Computed values

Task: estimate the rev-vdW-DF2//r²SCAN+rVV10 result for the reaction [CH2O3S]H* + RuO4 → [CH2O3S]ORuO2(OH)* at a full inhibitor layer of methanesulfonic acid (bound by MeSO3H + OH* → CH3SO3* + H2O; 3.4 per nm²) on a-SiO₂ with an OH site density of 4.1 sites/nm² (A = 1.45 nm² per cell) (remark: not checked against measurements; an unconfirmed saddle; one patch of a glass that a learned potential made; the slab has a lower form).
Answer: saddle-point energy relative to the isolated reactants 1.00 eV and reaction barrier from the adsorbed state 1.39 eV

Q: What does optB88-vdW//r²SCAN+rVV10 give for the reaction [CH3S]* + Hf(NMe2)4 → NMe2* + [CH3S]Hf(NMe2)3 (Hf(NMe2)4 = tetrakis(dimethylamido)hafnium) at a full inhibitor layer of methanethiol (bound by MeSH → CH3S* + ½ H2; 6.3 per nm²) on clean Ru(0001) (A = 1.57 nm² per cell) (remark: not checked against measurements)?
A: The saddle-point energy relative to the isolated reactants is 1.82 eV, the reaction barrier from the adsorbed state is 2.68 eV, the ΔEr for forming the adsorbed products from the non-interacting reactants is 1.50 eV and the reaction energy to the fully separated products, referenced to the separated reactants is 2.11 eV.

Task: estimate the r²SCAN+rVV10 result for the reaction N-H* + MoO2Br2 → N-MoO2Br* + HBr at a full inhibitor layer of acetylacetone (enol) (bound by Hacac + NH2* → C5H7O2* + NH3; 3.4 per nm²) on non-crystalline Si₃N₄ with 4.3 surface NH₂ and 4.3 surface NH per square nanometer (A = 1.16 nm² per cell) (remark: not checked against measurements; a higher saddle may lie on the way; an unconfirmed saddle; its edge-sharing tetrahedra may be unusually reactive; one patch of a glass that a learned potential made; the slab has a lower form).
Answer: saddle-point energy relative to the isolated reactants 1.43 eV, reaction barrier from the adsorbed state 2.43 eV and ΔE‡ shift of the TS level by the inhibitor (inhibited − uninhibited, best site on each) 2.24 eV

Task: estimate the rev-vdW-DF2//r²SCAN+rVV10 result for the reaction C3H9Si* + H2O → C3H10OSi + H* at a full inhibitor layer of chlorotrimethylsilane (bound by SiMe3Cl → SiC3H9* + Cl*; 2.0 per nm²) on clean W(110) (A = 1.48 nm² per cell) (remark: r2SCAN+rVV10 missed its lab check on layers' densities and losses; a higher saddle may lie on the way).
Answer: saddle-point energy relative to the isolated reactants 0.17 eV and largest barrier from a minimum on the path itself 1.56 eV